Computed values

[DFT-r2SCAN] B4 ZnO, interstitial H diffusion, path: the lowest for long-range travel, charge +1 (remark: a rival form or path lies close; not checked against measurements): migration volume (positive if pressure raises the barrier) = -5.1 Å³, slope of the migration barrier with tensile biaxial strain in the (001) plane = -8 meV/%, slope of the migration barrier with tensile strain under uniaxial stress along [100] (minimum over orientations) = -7 meV/%, slope of the migration barrier with tensile strain under uniaxial stress along [100] (maximum over orientations) = 0 meV/%
[RPBE on rescaled r2SCAN geometries] IrAl in Pm-3m, free-standing 1.91 nm thick (110) film, 9 atomic layers (remark: not checked against measurements): excess energy over the bulk crystal (0 K) = 0.144 eV/atom, excess energy per nominal surface area (0 K) = 1.60 J/m²
[DFT-HSE06] (Zn, Hf)-codoped w-GaN with Zn on 12.5% and Hf on 12.5% of cation sites, stress-free, one quasi-random Ga36Zn6Hf6N48 cell, single domain (remark: the same calculation in r2SCAN+rVV10 missed its lab check): piezoelectric constant d33 = 7.2 pm/V, piezoelectric constant d31 = -3.0 pm/V, piezoelectric constant d15 = -2.9 pm/V, piezoelectric constant d33,f of a clamped film (along c) = 4.93 pm/V
[harmonic transition-state theory on r2SCAN+rVV10//rev-vdW-DF2] the reaction H2* → 2 H* on Mo(321) precovered with 10.8 F per nm², 1.11 nm² cell (remark: the same calculation in rev-vdW-DF2 missed its lab check on clean surfaces' barriers): log10 of the forward rate constant in s⁻¹ (200 °C) = 7.4, log10 of the forward rate constant in s⁻¹ (300 °C) = 7.8, log10 of the forward rate constant in s⁻¹ (400 °C) = 8.1, log10 of the backward rate constant in s⁻¹ (300 °C, per site at unit coverages) = 5.6, log10 of the reaction probability per collision from the gas (300 °C, if the layer doesn't block it) = -4.0
[PBE0-D3(BJ)//ωB97X-D3(BJ)] the gas-phase ion-pair formation e⁻ + SeEtF → SeF⁻ + C2H5⁺ + e⁻ (remark: not checked against measurements): thermochemical threshold energy at 0 K = 8.64 eV
[transition-state theory on r2SCAN+rVV10] bare ruthenium(0001), reaction HfCp2Cl2 → C10H9Cl2Hf* + H* (by C-H scission; HfCp2Cl2 = dichlorobis(cyclopentadienyl)hafnium), 1.01 nm² cell, gas at 10 Pa (remark: this method missed its lab check on sticking probabilities; a higher saddle may lie on the way; a lower path may exist; other bonds change too; with estimated vibrations): log10 of the reverse rate constant in s⁻¹ (250 °C) = 8.7, log10 of the reaction probability per collision (250 °C) = 0.0
[DD-RSH-CAM] Si2ON2 in Cmc21, Cl on O's site (remark: the carriers may be the host's own; a further charge may be stable; this method missed its lab check): highest stable charge = 1 e, lowest stable charge = -1 e
[DFT-r2SCAN] amorphous InGaZnO4, O atom (bonded to 1 In, 1 Ga and 2 Zn; to 2 In, 1 Ga and 1 Zn without the defect; 2.98 Å from the defect) at interstitial H (charge -1; as H on metal; nearest metals Zn at 1.6 Å, In at 2.0 Å, Zn at 2.5 Å, Zn at 2.5 Å and Ga at 3.0 Å) (remark: not checked against measurements; a learned potential made the glass; usually not the lowest form at this charge; without the cell's charged background, about 0.2 eV higher per unit of positive charge; with the core hole its sign may differ): initial-state O 1s binding-energy shift (relative to its element's mean in the defect-free film) = -0.12 eV, initial-state O 1s binding-energy shift (relative to the same atom without the defect) = -0.25 eV
[DFT-PBEsol] wurtzite Al0.75Sc0.25N with Hf on 2.08% of the cation sites and C on 2.08% of the anion sites, stress-free, one quasi-random Al35Sc12HfCN47 cell, single domain (remark: not checked against measurements): piezoelectric constant e33 = 2.57 C/m², piezoelectric constant e31 = -0.77 C/m², piezoelectric constant e15 = -0.26 C/m², piezoelectric constant e31,f of a clamped film = -2.35 C/m²
[DFT-PBEsol] isolated Cu adatom on a pseudomorphic W monolayer on Ta(110) (remark: not checked against measurements; the added element's arrangement is assumed): hopping diffusion barrier in the easiest direction = 0.364 eV
[scalar-relativistic MP2] isolated neutral F–Zr diatomic system, lowest electronic state found, head-on collision, by centre-of-mass energy (remark: not checked against measurements): distance of closest approach (at 1 eV) = 1.372 Å, distance of closest approach (at 3 eV) = 1.334 Å, distance of closest approach (at 10 eV) = 1.235 Å, distance of closest approach (at 30 eV) = 1.075 Å, distance of closest approach (at 100 eV) = 0.855 Å, distance of closest approach (at 300 eV) = 0.660 Å
[ωB97M-V//ωB97X-D3(BJ)] the gas-phase dissociation AlCl3(SMe2)⁺ (in loosely held pieces) → AlCl2(SMe2)⁺ + Cl (remark: not checked against measurements): dissociation energy at 0 K = 1.79 eV
[DFT-r2SCAN] wz-AlN with a cation-site In concentration of 8.33%, (0001) film at +1% biaxial strain, one quasi-random Al44In4N48 cell (remark: not checked against measurements): lattice constant a = 3.174 Å, lattice constant c = 5.015 Å
[HISS] an O vacancy near the interface of SiO2 on the polar faces of 4H-SiC, 3.1 Å into the amorphous SiO2 from interface 1, the Si face, (0001), of 4H-SiC against SiO2, at a site bonded to 2 Si (remark: one site in one model; the same calculation in HSE06 missed its lab check): effective correlation energy U (charge +1) = -0.94 eV
[optB88-vdW//r2SCAN+rVV10] bare amorphous HfO2 surface, inhibitor layer of butanethiol (bound by BuSH → C4H9S* + H*), 1.19 nm² cell (remark: r2SCAN+rVV10 missed its lab check on layers' densities and losses; one more molecule would fit; one patch of a glass that a learned potential made): saturation coverage (until sites run out or further molecules gain over 0.5 eV less than the first) = 1.7 molecules per nm²
[DFT-r2SCAN] Rh in Fm-3m, no. 225, in compression along [100], other stresses relaxed: lowest phonon frequency (over a small supercell's wavevectors without the translations, negative if imaginary, at 8% compressive strain) = 2.16 THz, lowest phonon frequency (over a small supercell's wavevectors without the translations, negative if imaginary, at 10% compressive strain) = 1.24 THz